Calculated properties

HfTi3Si8 in C222, neutral Ti vacancy (site 2 of 2), 36-atom cell, from the pure elements by vdW-DF-cx (remark: doubtful: it includes the strain energy of another functional's geometry) => ΔE_f 4.1 eV
KRb3Ni2O4 in Amm2 by r2SCAN => effective mass of electrons 7.30 m₀